Al2GaZnAg (space group I4mm, no. 107) by DFT (r2SCAN) → density of states within about 0.2 eV of the Fermi level 0.238 states/eV per atom, Drude plasma energy (mean over directions) 6.348 eV, Drude plasma energy (in the basal plane) 7.322 eV, Drude plasma energy (along c) 3.698 eV, resistivity times mean free path, ρλ (mean over directions) 13.75 10⁻¹⁶ Ω m², resistivity times mean free path, ρλ (in the basal plane) 10.39 10⁻¹⁶ Ω m²
TiIrAgAl6 (space group P4mm), on the lattice of TiIrCuAl6 by SCAN → density of states within about 0.2 eV of the Fermi level 0.366 states/eV per atom